{"formula": "CaAlGeN₃", "sg": "P2₁", "xc": "hybrid DFT (HSE06)", "calculated energy gap [eV]": 4.63}